Calculated properties

Compound; Symmetry; System; Theory; Remark; Result
BaAg2ZnSn; Imm2, no. 44; -; DFT (PBEsol); -; "density of states within about 0.2 eV of the Fermi level 0.366 states/eV per atom; shear modulus (Hill average) 19.63 GPa; Young's modulus (Hill average) 52.86 GPa; Drude plasma energy (mean over directions) 4.209 eV; resistivity times mean free path, ρλ (mean over directions) 19.88 10⁻¹⁶ Ω m²; Poisson's ratio (Hill average) 0.347"
ordered BaSe0.25Te0.75; Pmmm, no. 47; -0.8% isotropic strain within the (001) plane; DFT (PBEsol); -; "energy relative to the unstrained cell 1.026 meV/atom; mean in-plane stress, positive in tension -0.518 GPa"
Sn2Pb5Si; R3m, no. 160; -; SCAN+rVV10; -; calculated band gap 0.00 eV
Ca2SnSe3; P-3m1, no. 164; -; DFT (r2SCAN); -; hole mass (harmonic mean over directions) 0.383 m_e
ZrSnS3Te; P3m1, no. 156; -; rVV10; -; volume 25.9 Å³/atom
RbFeF6; R-3m, no. 166; with the lattice vectors of RbRuF6; r²SCAN+SOC; -; magnetic moment 0.37 μB/atom
SrMgCu2Ag2; P-3m1, no. 164; -; PET-OMAD-S (machine-learned potential); -; formation energy -0.07 eV/atom
ordered Cu2ZnSi0.5Ge0.5S4; Pm, no. 6; with the lattice vectors of Cu4Cd2SiGeS8; HISS; -; calculated smallest direct gap 2.522 eV
Ge5Sn; P21; -; DFT (PBEsol); -; formation energy 0.12 eV/atom
Ba2CaF6; Immm, no. 71; with the lattice vectors of Ba2PbF6; WC; -; calculated smallest direct gap 6.483 eV
Si3C; Imm2; -; DFT (LDA); -; volume 14.4 Å³/atom
K2NiF4-type Ca2SiO4; I4/mmm; -1% biaxial strain in the (100) plane; DFT (PBEsol); -; calculated band gap 4.31 eV
Cd3Hg2S5; I-4m2; -; DFT (r2SCAN); -; lowest optical phonon at the zone centre (negative if imaginary) 20.92 cm⁻¹
HfTiAg2; P4mm; -; DFT (PBEsol); -; resistivity at 300 K 16.3 μΩ cm
RbFeSe2; C2/c, no. 15; +1.6% isotropic strain within the (010) plane; MACE-MPA-0 (machine-learned potential); -; "highest zone-centre vibration of the computed cell 254.7 cm⁻¹; energy relative to the unstrained cell 1.266 meV/atom; mean in-plane stress, positive in tension 0.430 GPa"
SnPb3Cl8; Cm, no. 8; -; DFT (r2SCAN); -; "hole mass (harmonic mean over directions) 2.717 m_e; highest zone-centre vibration of the computed cell 214.2 cm⁻¹; energy of mixing from PbCl2 and SnCl2 in the P21/m structure 3.142 meV/atom"
Mo2WRh5; Amm2, no. 38; -; DFT (LDA); -; calculated band gap 0.00 eV
CdI2-type TiTe2; -; with the lattice vectors of TaTe2; LDA (VWN); -; "density of states within about 0.2 eV of the Fermi level 0.531 states/eV per atom; mean Fermi velocity 4.001 10⁵ m/s"
LaCu2HgSi; I4mm; -; PET-OMat-S (machine-learned potential); -; bulk modulus 86 GPa
Cu2CdSiS2Te2; Fmm2, no. 42; -; DFT (r2SCAN); -; hole mass (harmonic mean over directions) 0.503 m_e
ordered RbAgSe0.5Te0.5; P-6m2, no. 187; -; PET-OMAD-S (machine-learned potential); -; formation energy -0.61 eV/atom
TaIrRuAl; R3m, no. 160; -; HISS; -; calculated band gap 0.00 eV
ordered Sc0.5Al0.5N; R3m, no. 160; -; DFT (r2SCAN); without LO-TO splitting; highest zone-center phonon 706 cm-1
ordered Mg0.5Hg0.5InF5; P-1, no. 2; -; hybrid DFT (HSE06); doubtful: it includes the strain energy of another functional's geometry; formation energy -2.57 eV/atom